Calculated properties

When the (101) face of DyGaPd in #62 is calculated with DFT (r2SCAN), the Ead of H using r²SCAN is -0.611 eV, the ΔE_CO* (r2SCAN) is -1.58 eV and the ΔE(H*) − ΔE(CO*) computed with r2SCAN is 0.97 eV.